Calculated properties

Task: estimate the HSE06 hybrid DFT result for interstitial H near the interface of nitrided SiO2 on 4H-SiC(11-20) (2.1 Å into the amorphous SiO2 from interface 1, bonded to 1 N at charge +1, bonded to 1 Si at charge -1) (remark: one site in one model; one charge is only metastable; its rebonding leaves an atom further out short of a bond; its depth differs with its charge; this method missed its lab check).
Answer: transition level above valence band of 4H-SiC (+1/0) 3.69 eV, transition level below conduction band of 4H-SiC (+1/0) -0.56 eV, transition level above valence band of amorphous SiO2 (+1/0) 6.24 eV and transition level below conduction band of amorphous SiO2 (+1/0) 1.24 eV